{"formula": "rutile SnO2", "case": "point defect In_Sn, lowest formation energy configuration for each q", "xc": "DD-r2SCAN", "remark": "the supercell may bias an open shell's anisotropy; not checked against measurements", "lowest principal value of the force dipole tensor at defect charge q = 0 (positive when it dilates the crystal) [eV]": 4.2, "intermediate principal elastic dipole component, charge 0 (sign convention: positive = expansive) [eV]": 8.8, "P1 in the 0 charge state (elastic dipole principal values ordered P1 ≥ P2 ≥ P3, positive for dilatation of the crystal) [eV]": 11.3}